Computed values

formula & system & functional & remark & result \\
\hline
gaseous Al(PH3) & name: (phosphine)aluminium & ωB97X-D3(BJ) & - & Al Hirshfeld charge -0.10 e; Hirshfeld (stockholder) charge on the phosphane ligand 0.10 e; Hirshfeld atomic spin population of aluminum 0.76; Hirshfeld spin on the phosphine ligand 0.24 \\
CH₄ on a-Si₃N₄ with 4.3 NH₂ and 4.3 NH per nm² & adsorbed as the whole molecule, 0.86 per square nanometre & r²SCAN+rVV10 & not checked against measurements; one small patch, and a learned potential made the glass; the surface is metastable, as it has a lower form & E_ads (negative for stable adsorption) -0.20 eV \\